| Compound | Symmetry | Functional | Result |
|---|---|---|---|
| CoSnO3 | R3c | r2SCAN+U | total magnetic moment per atom 0.0 μB per atom |
| monoclinic NiRh6Pd intermetallic | C2/m, monoclinic | r²SCAN | heat of formation 0.1 eV atom⁻¹ |
| orthorhombic strontium gadolinium aluminum oxide (SrGdAl3O7) | Cmm2, orthorhombic | r²SCAN | hole mass parallel to the c-axis 3.2 m0; hole mass along the b-axis 10 m0 |
| trigonal InZnSbF6 | P3, trigonal | r2SCAN + SOC | valence-band spin splitting Δ_v 1 meV; conduction-electron spin splitting 180 meV |
| monoclinic sodium yttrium plutonium sulfide (Na3Y2PuS6) | C2/m, monoclinic | r²SCAN | b-axis electron effective mass 5.9 m0; electron m* at 18° relative to the a axis 27 m0 |
| MgZnTe2 | Pna21 | r2SCAN+rVV10 | principal component of the electric field gradient at the magnesium site 0.079 ×10²¹ V/m²; (V_xx − V_yy)/V_zz at the Mg site 0.98; magnitude of e²qQ/h at the Mg site 0.380 MHz; highest pure quadrupole resonance frequency of magnesium 0.101 MHz; principal component of the electric field gradient at the zinc site 0.10 ×10²¹ V/m²; (V_xx − V_yy)/V_zz at the Zn site 0.58 |
| monoclinic magnesium zinc vanadium oxide (MgZnV2O6) | Cm, monoclinic | r2SCAN+U | m_e* (DOS) 11 m0; effective density of states in the conduction band at 300 K 9.7e+20 per cm³; separation between the lowest conduction band and the next one of the same spin 0.25 eV; E_CBM(opposite spin) − E_CBM 0.72 eV; m_h* 4.5 m0; valence band DOS mass 5.7 m0 |
| orthorhombic AuSeBr | Pnma, orthorhombic | HSE06 | computed E_gap 1.1 eV |
| PtGaSb | F-43m | r²SCAN | Pt 5d partial density of states at the Fermi level per eV per Pt atom 0.23; Ga 4s partial density of states at the Fermi level per eV per Ga atom 0.16; Ga 4p partial density of states at the Fermi level per eV per Ga atom 0.16; Sb 5s partial density of states at the Fermi level per eV per Sb atom 0.079; Sb 5p partial density of states at the Fermi level per eV per Sb atom 0.26 |
| monoclinic BaMo2O14P3 | Cc, monoclinic | HSE06 | computed E_gap 1.8 eV |
| orthorhombic strontium yttrium copper selenide (SrYCuSe3) | Cmcm, orthorhombic | r²SCAN | mean atoms-in-molecules (AIM) charge on Sr 1.54 e; mean atoms-in-molecules (AIM) charge on Y 1.95 e; mean atoms-in-molecules (AIM) charge on Cu 0.28 e; mean atoms-in-molecules (AIM) charge on Se -1.26 e |
| monoclinic rubidium tin telluride (Rb2Sn2Te3) | C2/c, monoclinic | r2SCAN+rVV10 | volume per atom 39 Å^3/atom |